First-principles data

The step along [1-10] on the (110) surface of NiAl [Pm-3m] (unreconstructed, one layer high, from the vicinal (3 3 -1) surface with terraces 8.6 Å wide, lowest-energy edge termination in PBEsol at midway chemical potentials, whose least coordinated atom is Al with 7 neighbours, with 0.5 more Al atoms per period than the crystal and its terraces would have) was studied in LDA on rescaled PBEsol geometries (remark: the same calculation in r2SCAN+rVV10 missed its lab check), where its formation energy per step period at the center of the chemical potential range bounded by the pure elements equals 456 meV, its step energy per unit length at chemical potentials midway between the pure-element limits equals 113.7 meV/Å, its step formation energy per period in the Ni-rich limit (μ_Ni of pure Ni) equals 811 meV and its step formation energy per period in the Al-rich limit (μ_Al of pure Al) equals 101 meV.
The A-B-A-B sequence of close-packed steps on the (0001)-oriented surface of Ru [P63/mmc] (unreconstructed monolayer-high steps modeled by a (01-16) vicinal slab with 7.0 Å terraces, mean value for the two steps that alternate) was studied in LDA on rescaled PBEsol geometries (remark: the same calculation in r2SCAN+rVV10 missed its lab check), where its ledge formation energy per edge repeat unit equals 649 meV and its step formation energy β per unit length equals 242.6 meV/Å.